{"compound": "In2CTe", "space_group": "R3m, #160", "system": "Zn-for-In substitution (3-fold site), 25% Zn doping", "method": "PBEsol", "density of states N(E) averaged over approximately E_F ± 0.4 eV [states/eV per atom]": 0.262}
{"compound": "MoSeTe", "space_group": "Pm, #6", "system": "2D sheet, N = 2 layers", "method": "PBE+D3(BJ)", "remark": "doubtful", "electron affinity [eV]": 3.88}
{"compound": "titanium(IV) oxide(010) surface", "space_group": "Pnma, #62", "system": "7.5-Å-thick slab", "method": "PBEsol", "calculated bandgap energy [eV]": 3.34, "lab value": "bulk TiO2 (phase not stated): band gap 3.0 eV (298 K)"}
{"compound": "Al3GaSb4", "space_group": "P-43m, #215", "method": "PBE", "remark": "doubtful", "static dielectric constant ε_0": 16.2}